First-principles data

gallium zinc oxide (amorphous, 1 Ga per 5 Zn), O atom (bonded to 2 Ga and 1 Zn; 2.51 Å from the defect) at an O vacancy holding one H (charge -1; as H on metal; the missing O was bonded to 1 Ga and 3 Zn; nearest metals Ga at 1.6 Å, Zn at 1.8 Å, Zn at 2.1 Å, Zn at 2.7 Å and Ga at 3.2 Å) / DFT (r2SCAN) (remark: not checked against measurements; a learned potential made the glass; metals trap two of the electrons, and in HSE06 such forms are almost never as stable as charge +1; without the cell's charged background, about 0.2 eV higher per unit of positive charge; with the core hole its sign may differ) / initial-state O 1s binding-energy shift (relative to its element's mean in the defect-free film) -0.07 eV / initial-state O 1s binding-energy shift (relative to the same atom without the defect) -0.36 eV
indium gallium oxide (amorphous, 1 In per 5 Ga), O atom (bonded to 3 Ga; 1.54 Å from the defect) at interstitial H (charge -1; as a hydroxyl; nearest metals Ga at 2.5 Å, Ga at 2.5 Å, Ga at 2.6 Å, Ga at 2.6 Å and Ga at 2.9 Å) / DFT (r2SCAN) (remark: not checked against measurements; a learned potential made the glass; metals trap two of the electrons, and in HSE06 such forms are almost never as stable as charge +1; includes a lasting rearrangement of the glass; without the cell's charged background, about 0.2 eV higher per unit of positive charge; with the core hole its sign may differ) / initial-state O 1s binding-energy shift (relative to its element's mean in the defect-free film) 0.50 eV / initial-state O 1s binding-energy shift (relative to the same atom without the defect) 0.16 eV
indium zinc oxide (amorphous, 1 In per 2 Zn), O atom (bonded to 2 In and 2 Zn; 3.39 Å from the defect) at an O vacancy (charge 0; the missing O was bonded to 2 In and 1 Zn; nearest metals In at 1.6 Å, Zn at 1.6 Å, In at 2.1 Å, Zn at 2.9 Å and Zn at 3.2 Å) / DFT (r2SCAN) (remark: not checked against measurements; a learned potential made the glass; with the core hole its sign may differ) / initial-state O 1s binding-energy shift (relative to its element's mean in the defect-free film) 0.24 eV / initial-state O 1s binding-energy shift (relative to the same atom without the defect) 0.00 eV
amorphous InGaZnO4, O atom (bonded to 1 In, 1 Ga and 1 Zn; 2.69 Å from the defect) at interstitial H (charge -1; as H on metal; nearest metals In at 1.8 Å, In at 2.2 Å, Zn at 2.4 Å, Ga at 3.1 Å and Ga at 3.3 Å) / DFT (r2SCAN) (remark: not checked against measurements; a learned potential made the glass; usually not the lowest form at this charge; includes a lasting rearrangement of the glass; without the cell's charged background, about 0.2 eV higher per unit of positive charge; with the core hole its sign may differ) / initial-state O 1s binding-energy shift (relative to its element's mean in the defect-free film) 0.18 eV / initial-state O 1s binding-energy shift (relative to the same atom without the defect) -0.11 eV
amorphous In-Ga oxide (In:Ga = 2:1), O atom (bonded to 3 In and 1 Ga; 3.21 Å from the defect) at interstitial H (charge +1; as a hydroxyl; nearest metals Ga at 2.4 Å, In at 2.6 Å, Ga at 2.7 Å, In at 2.7 Å and Ga at 2.8 Å) / DFT (r2SCAN) (remark: not checked against measurements; a learned potential made the glass; without the cell's charged background, about 0.2 eV higher per unit of positive charge; with the core hole its sign may differ) / initial-state O 1s binding-energy shift (relative to its element's mean in the defect-free film) 0.28 eV / initial-state O 1s binding-energy shift (relative to the same atom without the defect) 0.10 eV
indium gallium oxide (amorphous, 3 In per 1 Ga), O atom (bonded to 3 In and 1 Ga; 3.32 Å from the defect) at interstitial H (charge +1; as a hydroxyl; nearest metals In at 2.7 Å, In at 2.7 Å, In at 2.8 Å, Ga at 3.1 Å and In at 3.5 Å) / DFT (r2SCAN) (remark: not checked against measurements; a learned potential made the glass; without the cell's charged background, about 0.2 eV higher per unit of positive charge; with the core hole its sign may differ) / initial-state O 1s binding-energy shift (relative to its element's mean in the defect-free film) 0.21 eV / initial-state O 1s binding-energy shift (relative to the same atom without the defect) -0.01 eV
gallium zinc oxide (amorphous, 1 Ga per 2 Zn), O atom (neighbours Zn at 1.80 Å (which has 3 O), Ga at 1.89 Å (4 O), Zn at 1.99 Å (5 O), Zn at 2.16 Å (4 O); 3.59 Å from the defect) at an O vacancy (charge +2; the missing O was bonded to 1 Ga and 3 Zn; nearest metals Zn at 2.5 Å, Zn at 2.7 Å, Zn at 2.8 Å, Zn at 2.9 Å and Ga at 3.0 Å) / DFT (r2SCAN) (remark: not checked against measurements; a learned potential made the glass; includes a lasting rearrangement of the glass; without the cell's charged background, about 0.2 eV higher per unit of positive charge; with the core hole its sign may differ) / initial-state O 1s binding-energy shift (relative to its element's mean in the defect-free film) -0.01 eV / initial-state O 1s binding-energy shift (relative to the same atom without the defect) 0.55 eV
indium zinc oxide (amorphous, 5 In per 1 Zn), O atom (bonded to 3 In; 2.74 Å from the defect) at interstitial H (charge -1; as H on metal; nearest metals In at 1.8 Å, In at 2.1 Å, In at 2.8 Å, In at 3.1 Å and In at 3.2 Å) / DFT (r2SCAN) (remark: not checked against measurements; a learned potential made the glass; usually not the lowest form at this charge; without the cell's charged background, about 0.2 eV higher per unit of positive charge; with the core hole its sign may differ) / initial-state O 1s binding-energy shift (relative to its element's mean in the defect-free film) -0.26 eV / initial-state O 1s binding-energy shift (relative to the same atom without the defect) -0.17 eV